Calculated properties

formula; system; functional; remark; closest O···Al contact, O of the molecule to Al of the surface [Å]; net charge of the adsorbed molecule by Bader charge analysis [e]
a-Al2O3 with a surface OH coverage of 7.2 per nm²; butanal adsorbed, supercell area of 1.11 nm²; r2SCAN+rVV10; "includes a surface proton's move; one patch of a glass that a learned potential made; the slab has a lower form"; 1.99; 0.00